First-principles data

GGA-PBEsol run on Sn3C2Ge (P3m1), (11-20) surface, 5.7 Å film finished: work function = 4.30 eV
GGA-PBE run on Al1 Ge1 Na1(100) slab (P4/nmm), 10.5 Å thick film finished: work function = 3.50 eV
r2SCAN meta-GGA run on ZrNi4As2 (P42/mnm), (001) surface, 7.4 Å film finished: work function = 4.56 eV
DFT-LDA run on Mo1 Re1 S4 (C2/m), sheet, thickness of 2 layers finished: work function = 4.69 eV
AM05 run on Hf1 Se1 Te1, sheet (remark: doubtful) finished: work function = 4.74 eV
GGA-PBEsol run on NiSi, (010) film, about 10 Å thick finished: work function = 4.95 eV
DFT-LDA run on orthorhombic NiGe(010) slab (Pnma), 6.9 Å thick film finished: work function = 4.58 eV
r2SCAN meta-GGA run on CoAgSn2 (Pmn21), (100) surface, 3.9 Å film finished: work function = 4.03 eV
r²SCAN+SOC run on Al5 Mg1, (010) film, around 7 Å thick, {110} surface in the parent cubic setting finished: work function = 3.94 eV
PBE+D3 run on Au(111) slab, 18.8 Å thick film finished: work function = 5.24 eV; vs experimental value: work function = 5.26 eV (fcc, single crystal, (111) face)
rSCAN run on Ga3 Ni2(0001) slab (P-3m1), 14.8 Å thick film finished: work function = 4.68 eV
GGA-PBE run on HfVO4, (110) film, about 7 Å thick ({100} on the underlying tetragonal axes), with Se for the outermost O finished: work function = 5.45 eV
GGA-PBEsol run on Al1 Co2 Fe3(110) slab (P4/mmm), 3.9 Å thick film finished: work function = 4.78 eV
GGA-PBEsol run on Sn, (110) film, approximately 10 Å thick, with In on the outermost Sn sites finished: work function = 4.05 eV
PBE+D3(BJ) run on S2 Se2 Sn1 Ti1 (Pm), sheet, 1 layer thick (remark: doubtful) finished: work function = 5.90 eV
GGA-PBE run on Au1 Pd1 Zn2(110) slab (Fm-3m), 8.8 Å thick film finished: work function = 4.75 eV